DFT results

- ordered TiS1.5Se0.5, two-dimensional crystal: GGA-PBE work function 5.62 eV
- SnSeTe, sheet, on the lattice of MoSeTe: DFT-LDA (remark: doubtful) work function 5.35 eV
- ZrSnSe4, two-dimensional crystal, -1.5% biaxial strain in its plane: GGA-PBEsol work function 5.82 eV
- TiVS4, two-dimensional crystal, on the lattice of HfVS4: r2SCAN+rVV10 work function 6.28 eV
- Ga2Sb2SeS2Te3, sheet: GGA-PBE work function 5.03 eV
- NiSe, two-dimensional crystal: GGA-PBEsol work function 4.55 eV
- PtTe, two-dimensional crystal: r2SCAN meta-GGA work function 4.74 eV
- NiTe, two-dimensional crystal, +3.6% biaxial strain in its plane: DFT-LDA work function 4.53 eV
- WSe2, two-dimensional crystal, +2.4% biaxial strain in its plane: GGA-PBE work function 5.11 eV
- MoTe2, two-dimensional crystal, +6% uniaxial strain along a shortest lattice vector, other dimensions held: DFT-LDA work function 5.01 eV
- Nb3I8, two-dimensional crystal: r2SCAN meta-GGA work function 4.20 eV
- NbZrS2Te2, two-dimensional crystal, +1.2% biaxial strain in its plane: DFT-LDA work function 5.02 eV